We ran rev-vdW-DF2//r²SCAN+rVV10 on BuSH adsorbed on amorphous SiO2 with 4.1 F per nm² (coverage 0.69 per nm², intact) (remark: not checked against measurements; one small patch, and a learned potential made the glass; the surface is metastable, as it has a lower form) and found that its adsorption energy, negative when adsorption is favourable is -0.57 eV.
When RuO4 adsorbed on Ru(0001) precovered with 5.9 O per nm² (1.02 nm² cell) is calculated with optB88-vdW//rev-vdW-DF2 (remark: the same calculation in rev-vdW-DF2 missed its lab check on clean surfaces; a bond is so stretched that an adsorbate may be little more than its pieces; an adsorbed state may be short-lived; a ligand has nearly left the adsorbed molecule), the surface binding energy of the adsorbate, Eb (negative if bound) is -3.42 eV.
When InMe3 adsorbed on TiN(111), with a full layer of O in the places of the next N (coverage 1.08 per nm², intact) is calculated with vdW-DF2 (remark: not checked against measurements; an idealized termination; at best metastable, as a reacted form is lower in r2SCAN+rVV10), the adsorption energy, negative when adsorption is favourable is -0.60 eV.
When HNEtMe adsorbed on amorphous Al2O3 with 7.2 OH per nm² (coverage 0.90 per nm², intact) is calculated with ωB97M-V//r²SCAN+rVV10 (remark: not checked against measurements; one small patch, and a learned potential made the glass; the surface is metastable, as it has a lower form), the adsorption energy, negative when adsorption is favourable is -1.55 eV.
We ran HSE06-D3//r²SCAN+rVV10 on NH₃ adsorbed on CH₃-terminated Si(111), with one CH₃ on each top Si atom (coverage 0.87 per nm², intact) (remark: not checked against measurements) and found that its adsorption energy, negative when adsorption is favourable is -0.13 eV.
When InMe3 adsorbed on chlorinated monoclinic HfO2(-111), with 2.3 terminal Cl and 6.9 bridging Cl per nm² (coverage 0.76 per nm², intact) is calculated with ωB97M-V//r²SCAN+rVV10 (remark: not checked against measurements; at best metastable, as a reacted form is lower in r2SCAN+rVV10), the adsorption energy, negative when adsorption is favourable is -0.62 eV.
When cyclo-[C(CH₂CH₃)CH₂CH₂CH₂CH] on Al-terminated RuAl(100) is calculated with r²SCAN+rVV10//rev-vdW-DF2 (remark: the same calculation in rev-vdW-DF2 missed its lab check), the surface binding energy of the adsorbate, Eb (negative if bound) is -0.81 eV and the ΔEf [CH₄(g)/H₂(g) reference] is 5.85 eV.
We ran RPBE//rev-vdW-DF2 on Mo((CH3)3CN)2(N(CH3)2)2 adsorbed on Mo(110) precovered with 4.6 O per nm² (1.75 nm² cell) (remark: the same calculation in rev-vdW-DF2 missed its lab check on clean surfaces) and found that its surface binding energy of the adsorbate, Eb (negative if bound) is 0.40 eV and its ΔΔE_ads vs. clean surface (positive = weaker binding) is 0.83 eV.
When CH3OH adsorbed on Al-terminated θ-CuAl2(001) is calculated with optB88-vdW//rev-vdW-DF2 (remark: the same calculation in rev-vdW-DF2 missed its lab check), the surface binding energy of the adsorbate, Eb (negative if bound) is -0.83 eV and the formation energy referenced to gas-phase CH₄, H₂O and H₂ is 0.32 eV.
We ran rev-vdW-DF2 on SiHF₃* on the Si-terminated hexagonal MoSi₂(101̄1) surface (remark: this method missed its lab check) and found that its surface binding energy of the adsorbate, Eb (negative if bound) is -0.24 eV and its formation energy referenced to gas-phase HF, SiH₄ and H₂ is -4.15 eV.
We ran vdW-DF2 on ZrCp(NMe2)3 adsorbed on bare Ni(111) (coverage 1.20 per nm², intact) (remark: the same calculation in r2SCAN+rVV10 missed its lab check) and found that its adsorption energy, negative when adsorption is favourable is -0.94 eV.
When SO2 adsorbed on bare anatase TiO2(101) (coverage 0.86 per nm², intact) is calculated with HSE06-D3//r²SCAN+rVV10 (remark: not checked against measurements), the adsorption energy, negative when adsorption is favourable is -0.95 eV.
We ran optB88-vdW//rev-vdW-DF2 on C₂H₆ adsorbed on the Mo/N-terminated (001) surface of β-Mo₂N (remark: the same calculation in rev-vdW-DF2 missed its lab check) and found that its surface binding energy of the adsorbate, Eb (negative if bound) is -0.38 eV and its ΔEf [CH₄(g)/H₂(g) reference] is 0.33 eV.
When SiMeCl3 adsorbed on β-Si3N4(0001) with 6.0 NH2 and 6.0 NH per nm² (coverage 0.67 per nm², intact) is calculated with HSE06-D3//r²SCAN+rVV10 (remark: not checked against measurements), the adsorption energy, negative when adsorption is favourable is -0.52 eV.
We ran rev-vdW-DF2 on Cl-precovered Rh(111) (7.0 Cl per nm²) with adsorbed SiH₄ (1.01 nm² cell) (remark: this method missed its lab check on clean surfaces; an adsorbed state may be short-lived; it may split as it lands) and found that its surface binding energy of the adsorbate, Eb (negative if bound) is -1.11 eV.
When MoO₂Cl₂ adsorbate on a clean bixbyite In₂O₃(111) slab (coverage 0.56 per nm², intact) is calculated with ωB97M-V//r²SCAN+rVV10 (remark: not checked against measurements; at best metastable, as a reacted form is lower in r2SCAN+rVV10), the adsorption energy, negative when adsorption is favourable is -1.97 eV.